First-principles data

1/2[11̄0](111) slip in cubic C in Fd3̄m, No. 227 (shuffle set) was studied in r²SCAN (remark: not checked against measurements), where its γus (normal relaxation only) equals 9131 mJ/m², its fractional slip displacement at the energy maximum, relaxed only along the plane normal equals 0.5 and its peak restoring shear stress from the GSFE curve, normal-only relaxation equals 134.45 GPa.
Within r²SCAN, slip by 1/3[2-1-10] on (0001) in Ti in P63/mmc (remark: not checked against measurements; this method probably overstates the magnetism) is found to have a γus (normal relaxation only) of 508 mJ/m², a fractional slip displacement at the energy maximum, relaxed only along the plane normal of 0.5 and a peak restoring shear stress from the GSFE curve, normal-only relaxation of 6.97 GPa.
1/3[1̄21̄0](101̄0) slip in hexagonal CSi in P6₃mc, No. 186 (slip between the closely spaced atomic planes, d = 0.89 Å) was studied in HSE06 on r²SCAN geometries (remark: not checked against measurements), where its unstable stacking fault energy γ_usf with in-plane relaxation also allowed equals 4124 mJ/m².
Within HSE06 on r²SCAN geometries, 1/2[11̄0](111) slip in cubic AlSb in F4̄3m, No. 216 (shuffle plane, 2% in-plane biaxial compression) (remark: not checked against measurements) is found to have an unstable stacking fault energy γ_usf with in-plane relaxation also allowed of 882 mJ/m².
Slip by 1/3[2-1-10] on (0001) in Ge in P63/mmc (in the shuffle set) was studied in HSE06 on r²SCAN geometries (remark: not checked against measurements; the cell has little or no gap), where its γus (normal relaxation only) equals 1608 mJ/m².
1/2[11̄0](110) slip in cubic InP in F4̄3m, No. 216 was studied in HSE06 on r²SCAN geometries (remark: not checked against measurements), where its unstable stacking fault energy γ_usf with in-plane relaxation also allowed equals 1236 mJ/m².
1/6[112̄](111) slip in cubic Al₃Sc in Pm3̄m, No. 221 (cut at d = 2.43 Å, normal strain ε⊥ = +3% (tension positive), with the work term of the constant normal stress included) was studied in r²SCAN (remark: not checked against measurements), where its γus (normal relaxation only) equals 505 mJ/m², its fractional slip displacement at the energy maximum, relaxed only along the plane normal equals 0.72, its peak restoring shear stress from the GSFE curve, normal-only relaxation equals 6.73 GPa and its γ-surface energy at the full slip vector, atoms relaxed only perpendicular to the slip plane equals 452 mJ/m².
Slip by 1/3[-1-123] on (11-22) in BeO in P63mc (between atomic planes 0.86 Å apart) was studied in PBEsol on r²SCAN geometries (remark: not checked against measurements), where its unstable stacking fault energy γ_usf with in-plane relaxation also allowed equals 2935 mJ/m².
1/6[112̄](111) slip in cubic Pt in Fm3̄m, No. 225 (3% out-of-plane tensile strain, with work against the resulting constant stress counted in the energy) was studied in LDA on r²SCAN geometries (remark: not checked against measurements; the energy rises all the way to the end), where its γus (normal relaxation only) equals 266 mJ/m².
1/3[1̄21̄0](101̄0) slip in hexagonal Si in P6₃/mmc, No. 194 (slip between atomic layers separated by 2.21 Å) was studied in LDA on r²SCAN geometries (remark: not checked against measurements), where its γus (normal relaxation only) equals 1526 mJ/m².
Within HSE06 on r²SCAN geometries, 1/2[11̄0](111) slip in cubic BP in F4̄3m, No. 216 (slip between the closely spaced atomic planes (glide set)) (remark: not checked against measurements) is found to have an unstable stacking fault energy γ_usf with in-plane relaxation also allowed of 3059 mJ/m².
1/6[112̄](111) slip in cubic Pb in Fm3̄m, No. 225 (on the plane adjacent to an intrinsic stacking fault (twinning path)) was studied in r²SCAN (remark: not checked against measurements), where its unstable stacking-fault energy with the perfect crystal as zero, atoms relaxed only normal to the slip plane equals 70.2 mJ/m², its fractional slip displacement at the energy maximum, relaxed only along the plane normal equals 0.57, its peak restoring shear stress from the GSFE curve, normal-only relaxation equals 0.36 GPa and its total fault energy after complete slip with respect to the perfect lattice (normal relaxation only) equals 53.8 mJ/m².
Slip by 1/2[1-10] on (111) in GaSb in F-43m (in the shuffle set, with 10×10²⁰ free holes per cm³) was studied in HSE06 on r²SCAN geometries (remark: not checked against measurements; the cell has little or no gap), where its γus (normal relaxation only) equals 1037 mJ/m².
Within r²SCAN, slip by 1/3[1-100] on (0001) in GaN in P63mc (in the glide set, with 2×10²⁰ free holes per cm³) (remark: not checked against measurements) is found to have a γus (normal relaxation only) of 1866 mJ/m², a fractional slip displacement at the energy maximum, relaxed only along the plane normal of 0.5, a peak restoring shear stress from the GSFE curve, normal-only relaxation of 32.27 GPa and a γ-surface energy at the full slip vector, atoms relaxed only perpendicular to the slip plane of 51.6 mJ/m².
Within RPBE on r²SCAN geometries, slip by 1/3[-12-10] on (10-11) in Be in P63/mmc (remark: not checked against measurements) is found to have an unstable stacking fault energy γ_usf with in-plane relaxation also allowed of 1492 mJ/m².
1/3[1̄21̄0](101̄0) slip in hexagonal AsIn in P6₃mc, No. 186 (slip between the closely spaced atomic planes, d = 1.24 Å) was studied in LDA on r²SCAN geometries (remark: not checked against measurements), where its γus (normal relaxation only) equals 1557 mJ/m².
1/2[11̄0](111) slip in cubic AsB in F4̄3m, No. 216 (slip between the closely spaced atomic planes (glide set)) was studied in LDA on r²SCAN geometries (remark: not checked against measurements), where its γus (normal relaxation only) equals 6183 mJ/m².
Within RPBE on r²SCAN geometries, 1/3[1̄21̄0](101̄0) slip in hexagonal Ru in P6₃/mmc, No. 194 (3% out-of-plane tensile strain, with work against the resulting constant stress counted in the energy) (remark: not checked against measurements) is found to have a γus (normal relaxation only) of 766 mJ/m².
Slip by [010] on (101) in NiSi in Pnma (between atomic planes 1.36 Å apart, axes b < a < c) was studied in LDA on r²SCAN geometries (remark: not checked against measurements), where its unstable stacking fault energy γ_usf with in-plane relaxation also allowed equals 1514 mJ/m².
Slip by 1/3[-12-10] on (10-10) in GaP in P63mc (between atomic planes 2.22 Å apart) was studied in LDA on r²SCAN geometries (remark: not checked against measurements), where its unstable stacking fault energy γ_usf with in-plane relaxation also allowed equals 1374 mJ/m².
Within r²SCAN, 1/2[11̄0](110) slip in cubic TeZn in F4̄3m, No. 216 (remark: not checked against measurements) is found to have a γus (normal relaxation only) of 865 mJ/m², a fractional slip displacement at the energy maximum, relaxed only along the plane normal of 0.5 and a peak restoring shear stress from the GSFE curve, normal-only relaxation of 7.15 GPa.
1/3[1̄21̄0](101̄0) slip in hexagonal OZn in P6₃mc, No. 186 (for the 1.87 Å interplanar gap, with 2×10²⁰ valence-band holes per cubic centimetre) was studied in HSE06 on r²SCAN geometries (remark: not checked against measurements), where its γus (normal relaxation only) equals 1212 mJ/m².
Within r²SCAN, 1/6[112̄](111) slip in cubic Cu in Fm3̄m, No. 225 (biaxially compressed by 2% in the plane) (remark: not checked against measurements) is found to have a γus (normal relaxation only) of 171 mJ/m², a fractional slip displacement at the energy maximum, relaxed only along the plane normal of 0.53, a peak restoring shear stress from the GSFE curve, normal-only relaxation of 3.54 GPa and a γ-surface energy at the full slip vector, atoms relaxed only perpendicular to the slip plane of 45.2 mJ/m².
Within HSE06 on r²SCAN geometries, 1/2[11̄0](111) slip in cubic CdTe in F4̄3m, No. 216 (on the shuffle plane, hole density nh = 10×10²⁰ /cm³ (free carriers)) (remark: not checked against measurements) is found to have a γus (normal relaxation only) of 468 mJ/m².
1/2[11̄0](111) slip in cubic SeZn in F4̄3m, No. 216 (on the shuffle plane, hole density nh = 10×10²⁰ /cm³ (free carriers)) was studied in HSE06 on r²SCAN geometries (remark: not checked against measurements), where its unstable stacking fault energy γ_usf with in-plane relaxation also allowed equals 716 mJ/m².
Slip by 1/2[1-10] on (111) in CoSi2 in Fm-3m (between atomic planes 1.52 Å apart, under 3% tensile strain along the plane's normal, counting the work against that constant stress) was studied in RPBE on r²SCAN geometries (remark: not checked against measurements), where its unstable stacking fault energy γ_usf with in-plane relaxation also allowed equals 1425 mJ/m².
Within RPBE on r²SCAN geometries, 1/3[1̄21̄0](101̄0) slip in hexagonal Os in P6₃/mmc, No. 194 (ε⊥ = −3% (tension positive), energies as enthalpies at the resulting constant normal stress) (remark: not checked against measurements) is found to have an unstable stacking fault energy γ_usf with in-plane relaxation also allowed of 1839 mJ/m².
1/3[1̄1̄23](112̄2) slip in hexagonal Sc in P6₃/mmc, No. 194 was studied in RPBE on r²SCAN geometries (remark: not checked against measurements), where its unstable stacking fault energy γ_usf with in-plane relaxation also allowed equals 643 mJ/m².
1/2[11̄1](110) slip in cubic AlRu in Pm3̄m, No. 221 (biaxially compressed by 2% in the plane) was studied in PBEsol on r²SCAN geometries (remark: not checked against measurements), where its γus (normal relaxation only) equals 1136 mJ/m² and its γ-surface energy at the full slip vector, atoms relaxed only perpendicular to the slip plane equals 598 mJ/m².
1/2[11̄0](111) slip in cubic InSb in F4̄3m, No. 216 (shuffle plane, 2% in-plane biaxial compression) was studied in PBEsol on r²SCAN geometries (remark: not checked against measurements), where its unstable stacking fault energy γ_usf with in-plane relaxation also allowed equals 486 mJ/m².
Within r²SCAN, 1/2[11̄0](111) slip in cubic SZn in F4̄3m, No. 216 (on the shuffle plane, hole density nh = 2×10²⁰ /cm³ (free carriers)) (remark: not checked against measurements) is found to have an unstable stacking fault energy γ_usf with in-plane relaxation also allowed of 849 mJ/m² and a position of the unstable stacking fault as a fraction of the slip vector (normal and lateral relaxation) of 0.5.
1/3[1̄21̄0](101̄1) slip in hexagonal Cd in P6₃/mmc, No. 194 was studied in LDA on r²SCAN geometries (remark: not checked against measurements), where its γus (normal relaxation only) equals 359 mJ/m².